Simulation summary

junction between GaAs and In0.125Ga0.875As0.25P0.75, coherently strained to (001)-oriented GaAs
functional: HSE06 + SOC
conduction-band offset (In0.125Ga0.875As0.25P0.75 minus GaAs): 0.258 eV
valence-band offset (GaAs minus In0.125Ga0.875As0.25P0.75): 0.236 eV
calculated bandgap of GaAs: 1.30 eV
calculated bandgap of In0.125Ga0.875As0.25P0.75: 1.80 eV

Tb in contact with ZnTe(001)
functional: r2SCAN meta-GGA
energy per unit interface area: -2.04 J/m^2

hexagonal Mo2GaC(0001) grown on cubic Cu(111), fit 2
functional: r²SCAN+rVV10
interface separation energy: 4.25 J/m^2
shortest interatomic distance across the interface: 2.50 angstrom
ΔΦ (Mo2GaC relative to Cu): 0.0149 eV

cubic Lu2Ti2O7(100) grown on tetragonal Zr3GeO8(001)
functional: r²SCAN+rVV10
interface separation energy: 2.09 J/m^2
shortest interatomic distance across the interface: 1.98 angstrom
potential step due to the interface dipole: -0.276 eV